{"formula": "additional H atom in a-W64B20N16", "case": "in one cell, at the highest saddle of the easiest endless path, with nearby atoms W 1.86, B 1.93, W 1.94, W 2.22, W 2.35 Å away", "xc": "r2SCAN", "remark": "a learned potential made the glass", "atoms-in-molecules (AIM) net charge on the H atom [e]": -0.39, "est. partial vol. of H [Å^3]": 2.8, "largest displacement magnitude among host atoms (on B) [Å]": 0.61}